Simulation summary

Crystal  System  Method  Remark  Result
charge-compensated Sr-doped tetragonal Hf0.5Zr0.5O2 (P42/nmc) with Sr on 3.12% of cation sites and vacancies on 1.56% of O sites  clamped to the polar phase's (111) plane at -1% biaxial strain, in its own lowest orientation, one quasi-random Zr16Hf15SrO63 cell  r2SCAN+rVV10  the tetragonal cell is distorted, and is tetragonal only on average  volume/cation 33.59 Å3; average in-plane stress (positive = tensile, negative = compressive) -0.8 GPa
polar orthorhombic (Pca21) ZrO2 with Gd on 6.25% of the cation sites and F on 3.12% of the anion sites  stress-free, one quasi-random Zr30Gd2O62F2 cell, uniform polarization reversal with the polar and spacer layers swapping roles  r2SCAN+rVV10  4f levels left out  volume per cation at the transition state 34.55 Å3; calculated energy gap (at the transition state) 4.61 eV